{"formula": "NiBa2O4", "sg": "I4/mmm", "xc": "PBEsol+DMFT", "largest paramagnetic-state d-shell local moment at long times [μB]": 0.172, "largest instantaneous d-shell moment m_inst [μB]": 1.236, "QP mass enhancement": 1.223}
{"formula": "half-Heusler HfRhAs", "sg": "F-43m", "case": "neutral Rh vacancy, 24-atom cell", "xc": "HSE", "computed largest gap near EF [eV]": 0.870, "computed energy gap between occupied and unoccupied states [eV]": 0.000}